formula & system & functional & result \\
\hline
TaSe$_2$ & isolated sheet, bilayer, 0° twist, Se atop Se & GGA-PBE & N(E) within ~0.2 eV of E$_F$ 0.796 states/eV per atom \\
TaS$_2$ & isolated sheet, bilayer, parallel stacking, S over Ta & rev-vdW-DF2 & N(E) within ~0.2 eV of E$_F$ 0.516 states/eV per atom; bilayer E$_{bind}$ per unit area 0.374 J/m2 \\
TiSe$_2$ & isolated sheet, bilayer, parallel stacking, Se over Ti & LDA & N(E) within ~0.2 eV of E$_F$ 0.303 states/eV per atom; bilayer E$_{bind}$ per unit area 0.217 J/m2 \\
HfSeTe & isolated sheet & r²SCAN & N(E) within ~0.2 eV of E$_F$ 0.131 states/eV per atom \\
FeBr$_2$ & isolated sheet, parallel-stacked bilayer with Br directly above non-interfacial Br & LDA & N(E) within ~0.2 eV of E$_F$ 0.876 states/eV per atom; spin polarisation near the Fermi level -99.99 %; largest atomic spin magnetic moment 3.479 μ_B; bilayer E$_{bind}$ per unit area 0.170 J/m2 \\
NbS2 & sheet, two layers, turned 180°, S over Nb & LDA & N(E) within ~0.2 eV of E$_F$ 0.855 states/eV per atom; bilayer E$_{bind}$ per unit area 0.259 J/m2 \\